First-principles data

Q: What does rev-vdW-DF2//r2SCAN+rVV10 give for the reaction O-H* + SiH3(NiPr2) → O-SiH3* + HNiPr2 (first ligand exchange) on AlN(10-10) with adsorbed OH (one per top Al) and H (one per top N) (slab model with a 0.93 nm² lateral cell) (remark: r2SCAN+rVV10 missed its lab check on barriers; the saddle may be that of another motion)?
A: The activation energy with respect to the adsorbed reactant is 0.68 eV, the ΔETS with reactants at infinite separation as reference is 0.11 eV, the ΔE‡_rev (adsorbed products) is 1.41 eV and the effective energy barrier including the desorption step (largest climb from any state to any later state) is 0.68 eV.

Task: estimate the rev-vdW-DF2//r2SCAN+rVV10 result for the etch step *GaBr2 + Br2(g) → *GaBr2-Br + Br (on 1 P), where Br is shared with Ga (Br2 splitting its Br-Br bond; once the site has reacted with 2 Br2) on bare GaP(110) (1.25 nm² cell) (remark: not checked against measurements; a barrierless path may exist; a higher saddle may lie on the way; a lower path may exist; the molecule first splits at other atoms; the saddle covers only a later part of the step).
Answer: activation energy barrier with the start of the path taken as zero 0.19 eV and saddle-point energy relative to the separated-reactant asymptote -2.62 eV

Task: estimate the HSE06-D3(BJ)//r2SCAN+rVV10 result for the reaction Br* + H* → HBr(g) (recombinative desorption) at two neighbouring rebonded atoms at a step's foot (Si-Br and Ge-H) on otherwise H-passivated Si(001)-2×1 surface with rebonded SB steps (slab model with a 4.73 nm² lateral cell) (remark: r2SCAN+rVV10 missed its lab check on barriers; a lower path may exist; no saddle was found).
Answer: forward reaction barrier, Ea,fwd 2.98 eV

Q: What does HSE06-D3(BJ)//r2SCAN+rVV10 give for the ligand transfer Cl* + Hdmae → dmae* + HCl (dmae = 2-dimethylaminoethoxide), which hands dmae to a top Hf atom (originally bonded to 4 O and 3 Cl) on Cl-covered monoclinic HfO2(-111), 9.2 Cl atoms/nm² (periodic surface cell, 1.31 nm² in area) (remark: r2SCAN+rVV10 missed its lab check on barriers; a lower path may exist; includes the strain of a crowded layer)?
A: The reaction barrier with respect to the adsorbed reactant is 1.40 eV, the saddle-point energy relative to the separated reactants is 0.65 eV and the overall activation barrier including product desorption (maximum energy increase from any state to a subsequent one) is 1.40 eV.

Q: What does HSE06-D3(BJ)//r2SCAN+rVV10 give for the ligand transfer F* + HfCl4 → Cl* + HfFCl3, which hands Cl to a top Si atom (originally bonded to 3 O and 1 F) on alpha-cristobalite SiO2 (101) surface bearing 4.9 F per square nanometre (periodic surface cell, 1.63 nm² in area) (remark: r2SCAN+rVV10 missed its lab check on barriers; a higher saddle may lie on the way)?
A: The reaction barrier with respect to the adsorbed reactant is 1.05 eV, the saddle-point energy relative to the separated reactants is 0.55 eV, the barrier for the reverse step, starting from the adsorbed products is 0.79 eV and the overall activation barrier including product desorption (maximum energy increase from any state to a subsequent one) is 1.05 eV.

Task: estimate the HSE06-D3(BJ)//r2SCAN+rVV10 result for the etch step (*N)2(*NH)Si(NH2) + HF(g) + MeOH(g) → (*N)2(*NH)SiF + CH3OH(g) + NH3(g) (HF replacing NH2, with MeOH as the proton's relay) on (0001) surface of β-Si3N4 with 6.0 NH2 nm⁻² and 6.0 NH nm⁻² (periodic surface cell, 1.50 nm² in area) (remark: r2SCAN+rVV10 missed its lab check on barriers; other bonds change too).
Answer: reaction barrier with respect to the adsorbed reactant 1.27 eV

Q: What does rev-vdW-DF2//r2SCAN+rVV10 give for the reaction Mg(C5H5)2(g) → MgC5H5* + C5H5* (dissociative adsorption; MgC5H5 goes to the Ga atom and C5H5 to the N atom) at two top atoms that face each other across a trough (bare Ga and bare N) on bare GaN(11-20) (slab model with a 1.14 nm² lateral cell) (remark: r2SCAN+rVV10 missed its lab check on barriers; a higher saddle may lie on the way; a lower path may exist; crowded by its periodic images; one fragment hasn't reached its own site; the saddle covers only a later part of the step)?
A: The activation energy with respect to the adsorbed reactant is 2.64 eV, the ΔETS with reactants at infinite separation as reference is 1.03 eV and the overall barrier height, largest energy difference between any state and a later, higher one is 2.64 eV.

Q: What does r2SCAN+rVV10 give for the reaction O-H* + Sn(OMe)4 → O-Sn(OMe)3* + MeOH (first ligand exchange) on bixbyite In2O3(111) ALD starting surface with 3.4 bridging hydroxyls (OH) per nm² (slab model with a 1.78 nm² lateral cell) (remark: this method missed its lab check on barriers; a lower path may exist; the saddle may be that of another motion)?
A: The activation energy with respect to the adsorbed reactant is 1.26 eV, the ΔETS with reactants at infinite separation as reference is -2.35 eV, the ΔE‡_rev (adsorbed products) is 0.24 eV and the effective energy barrier including the desorption step (largest climb from any state to any later state) is 1.83 eV.

Q: What does RPBE//r2SCAN+rVV10 give for the reaction C2H5* + H* → C2H6(g) (recombinative desorption) at two bonded surface atoms (Al-C2H5 and As-H) on otherwise clean AlAs(110) surface (slab model with a 1.36 nm² lateral cell) (remark: r2SCAN+rVV10 missed its lab check on barriers; a higher saddle may lie on the way)?
A: The forward reaction barrier, Ea,fwd is 1.24 eV and the ΔE‡_rev (adsorbed products) is 1.64 eV.

Task: estimate the ωB97M-V//r2SCAN+rVV10 result for the ligand transfer F* + SiCl(CH3)3 → Cl* + SiF(CH3)3, which hands Cl to a top In atom (originally bonded to 6 F) on InF3(01-12) surface (periodic surface cell, 1.17 nm² in area) (remark: r2SCAN+rVV10 missed its lab check on barriers).
Answer: reaction barrier with respect to the adsorbed reactant 0.28 eV, saddle-point energy relative to the separated reactants -0.18 eV and barrier for the reverse step, starting from the adsorbed products 1.12 eV

Task: estimate the RPBE//r2SCAN+rVV10 result for the etch step Cl(g) → Cl (on its neighbour Si), with the surface's Si-Si parted (the first reaction of Cl• near the C-Si back bond of (*Si)2CCl2; once the site has reacted with 1 Cl2; C in place of the reacting Si atom) on Cl-terminated Si(100)-(2×1), one Cl per dimer atom (periodic surface cell, 1.18 nm² in area) (remark: r2SCAN+rVV10 missed its lab check on barriers; a lower path may exist; a structure isn't fully relaxed; another bond may react more easily; includes the strain of a crowded layer; its electronic state is in doubt; semilocal DFT tends to lower or remove radicals' barriers; the etchant has already bound at the start; the path was followed in a higher electronic state; the saddle may be that of another motion).
Answer: reaction barrier with respect to the adsorbed reactant 0.28 eV and maximum energy climb along the reaction path, from any state to a later one 0.28 eV

Task: estimate the HSE06-D3(BJ)//r2SCAN+rVV10 with a ωB97M-V cluster correction result for the reaction H* + Br* → HBr(g) (recombinative desorption) at the two atoms of one dimer (Ge-H and Sn-Br) on otherwise hydrogen-terminated Ge(001) 2x1 surface (slab model with a 2.56 nm² lateral cell) (remark: r2SCAN+rVV10 missed its lab check on barriers; no saddle was found).
Answer: forward reaction barrier, Ea,fwd 2.24 eV

Task: estimate the HSE06-D3(BJ)//r2SCAN+rVV10 result for the reaction NH3(g) + CH3* → NH2* + CH4(g) (exchange with a surface group; the molecule's H atom bonds to the surface group's C atom, and the rest of the molecule stays on the surface) at a surface Ga atom on otherwise clean GaN(10-10) with one Mg placed in the nearest top site of like kind that is not bonded to the site (neighbouring N site occupied by H, cell area 1.32 nm²) (remark: not checked against measurements).
Answer: activation energy with respect to the adsorbed reactant 1.63 eV, ΔETS with reactants at infinite separation as reference 0.02 eV and ΔE‡_rev (adsorbed products) 0.90 eV

Q: What does rev-vdW-DF2//r2SCAN+rVV10 give for the reaction H* + H* → H2(g) (recombinative desorption) at two neighbouring top atoms (Ga-H and Ga-H) on H-covered GaN(0001), with one Sc atom in the nearest like top site that isn't bonded to the site (H on three top atoms in four, 1.05 nm² cell) (remark: r2SCAN+rVV10 missed its lab check on barriers; the saddle may be that of another motion)?
A: The transition-state energy relative to an intermediate is 3.09 eV and the reverse barrier relative to an intermediate state is 0.13 eV.

Task: estimate the PBE0-D3(BJ) on r2SCAN+rVV10 geometries result for the reaction Sr-O + NH3 → Sr-NH2 + H-O of one molecule with one Sr-O bond in amorphous SrTiO3 (at one 2.41 Å bond picked for a low transition state, with the attacked Sr bonded to 7 O, and the leaving O to 2 Ti and 1 Sr at angles of 106° and 159° to the bond) (remark: barely checked against measurements; a learned potential made the glass; other bonds change too; probably about 0.2 eV too low, to judge by coupled cluster on molecules; the search is unsure in glasses with a metal; includes the molecule's move from another atom, where it may react more easily; the attacked bond doesn't fully break).
Answer: activation energy Ea from the lowest-energy pre-reaction state at the bond 0.73 eV

Task: estimate the RPBE//r2SCAN+rVV10 result for the reaction SiHCl3(g) → SiHCl2* + Cl* (dissociative adsorption; SiHCl2 goes to the Ge atom and Cl to the Ga atom) at the two atoms of one dimer (bare Ge and bare Ga) on otherwise hydrogen-terminated Ge(001) 2x1 surface (slab model with a 2.56 nm² lateral cell) (remark: r2SCAN+rVV10 missed its lab check on barriers).
Answer: activation energy with respect to the adsorbed reactant 0.44 eV, ΔETS with reactants at infinite separation as reference 0.81 eV, reverse barrier 1.34 eV and overall barrier height, largest energy difference between any state and a later, higher one 0.81 eV